Computed values

Formula & Case & Method & Remark & Mixing enthalpy ΔH$_{mix}$ with respect to PdNb$_{2}$S$_{6}$ and PdNb$_{2}$Se$_{6}$ in the same 2D structure [meV per atom] \\
\hline
PdNb$_{2}$SeS$_{5}$ & 2D form & PW91 & doubtful: it includes the strain energy of another functional's geometry & 3.460 \\